Computed values

| Compound | Symmetry | Method | Softest optical mode frequency at q = 0 (negative if unstable) [cm^-1] |
|---|---|---|---|
| tetragonal Nb2Zn | P4/nmm | HSEsol | 72.99 |